DFT results

| formula | symmetry | system | theory | conduction band minimum below the vacuum level [eV] |
|---|---|---|---|---|
| hexagonal elpasolite Cs2NaAlF6 | R-3m | (0001) surface, ending in half a plane of Na over CsF3, from the bulk band edges | DFT (r2SCAN) | -2.33 |
| orthorhombic dicalcium silicide | - | (101) surface, CaSi termination above Ca, from the bulk band edges | DFT (r2SCAN) | 2.61 |
| monoclinic Zn₂MoO₇Se | P2₁ | (001) surface, OSe termination above 2 O, from the bulk band edges | DFT (r2SCAN) | 3.38 |
| rhombohedral SnMnF₆ | R3̄ | (0001) surface, half a plane of Mn termination above 3 F, from the bulk band edges | hybrid DFT (HSE06) | 5.05 |